Computed values

InLa₆Ge₂ (Immm, No. 71) | DFT-r2SCAN | La 5d orbital occupancy per atom 2.1 | DOS-weighted average of E − EF over occupied La 5d states -1.31 eV | La 4f orbital occupancy per atom 0.1 | DOS-weighted average of E − EF over occupied La 4f states -1.06 eV | In 5s orbital occupancy per atom 1.2 | DOS-weighted average of E − EF over occupied In 5s states -5.29 eV
C₇H₅CdN₃S₂ (P2₁/c, No. 14) | r²SCAN+rVV10 | Cd 4d orbital occupancy per atom 10 | mean energy of the filled cadmium 4d states measured from the valence band edge -7.01 eV | C 2p orbital occupancy per atom 2.6 | mean energy of the filled carbon 2p states measured from the valence band edge -4.63 eV | N 2p orbital occupancy per atom 3.7 | mean energy of the filled nitrogen 2p states measured from the valence band edge -3.59 eV
Rb2Pu3VO12 (C2/m) | r²SCAN+U | Rb 4p orbital occupancy per atom 6.0 | mean energy of the filled rubidium 4p states measured from the valence band edge -9.97 eV | Pu 6d orbital occupancy per atom 1.5 | mean energy of the filled plutonium 6d states measured from the valence band edge -3.80 eV | Pu 5f orbital occupancy per atom 4.7 | mean energy of the filled plutonium 5f states measured from the valence band edge -1.91 eV
C₁₂H₁₄N₄O₈P₂ (P1̄, No. 2) | r²SCAN+rVV10 | C 2p orbital occupancy per atom 2.8 | mean energy of the filled carbon 2p states measured from the valence band edge -4.63 eV | H 1s orbital occupancy per atom 0.6 | mean energy of the filled hydrogen 1s states measured from the valence band edge -6.00 eV | P 3p orbital occupancy per atom 1.1 | mean energy of the filled phosphorus 3p states measured from the valence band edge -5.03 eV
AlAu₂Hf₂ (Cmmm, No. 65) | DFT-r2SCAN | Hf 5d orbital occupancy per atom 3.1 | DOS-weighted average of E − EF over occupied Hf 5d states -2.30 eV | Au 5d orbital occupancy per atom 9.5 | DOS-weighted average of E − EF over occupied Au 5d states -5.47 eV | Al 3p orbital occupancy per atom 2.5 | DOS-weighted average of E − EF over occupied Al 3p states -3.14 eV
GaRb₅As₂ (R3̄m, No. 166) | r²SCAN+rVV10 | Rb 4p orbital occupancy per atom 6.0 | DOS-weighted average of E − EF over occupied Rb 4p states -13.52 eV | Ga 4s orbital occupancy per atom 1.2 | DOS-weighted average of E − EF over occupied Ga 4s states -7.79 eV | Ga 4p orbital occupancy per atom 2.1 | As 4s orbital occupancy per atom 1.7
TiTlCsO₃ (Cmcm, No. 63) | DFT-r2SCAN | Ti 3d orbital occupancy per atom 2.0 | mean energy of the filled titanium 3d states measured from the valence band edge -2.76 eV | O 2p orbital occupancy per atom 4.9 | mean energy of the filled oxygen 2p states measured from the valence band edge -2.21 eV
CoSO₄ (I4̄, No. 82) | r²SCAN+U | Co 3d orbital occupancy per atom 7.2 | mean energy of the filled cobalt 3d states measured from the valence band edge -2.45 eV | S 3p orbital occupancy per atom 1.2 | mean energy of the filled sulfur 3p states measured from the valence band edge -6.96 eV | O 2p orbital occupancy per atom 4.9 | mean energy of the filled oxygen 2p states measured from the valence band edge -3.71 eV
SrCuAgSn2 (I-4m2) | DFT-r2SCAN | Cu 3d orbital occupancy per atom 9.8 | DOS-weighted average of E − EF over occupied Cu 3d states -2.88 eV | Ag 4d orbital occupancy per atom 9.8 | DOS-weighted average of E − EF over occupied Ag 4d states -5.31 eV | Sn 5s orbital occupancy per atom 1.6 | DOS-weighted average of E − EF over occupied Sn 5s states -7.50 eV
In₂Mg (Immm, No. 71) | DFT-r2SCAN | In 5s orbital occupancy per atom 1.4 | DOS-weighted average of E − EF over occupied In 5s states -4.95 eV | In 5p orbital occupancy per atom 2.2 | DOS-weighted average of E − EF over occupied In 5p states -3.31 eV
TlPb2Br5 (I4/mcm) | r²SCAN+rVV10 | Tl 6s orbital occupancy per atom 2.0 | mean energy of the filled thallium 6s states measured from the valence band edge -3.26 eV | Tl 6p orbital occupancy per atom 0.8 | Pb 6s orbital occupancy per atom 2.0 | mean energy of the filled lead 6s states measured from the valence band edge -6.44 eV | Pb 6p orbital occupancy per atom 1.4
PdIrLa₃ (C2/m, No. 12) | DFT-r2SCAN | La 5d orbital occupancy per atom 2.0 | DOS-weighted average of E − EF over occupied La 5d states -2.12 eV | La 4f orbital occupancy per atom 0.2 | DOS-weighted average of E − EF over occupied La 4f states -2.34 eV | Ir 5d orbital occupancy per atom 8.0 | DOS-weighted average of E − EF over occupied Ir 5d states -2.81 eV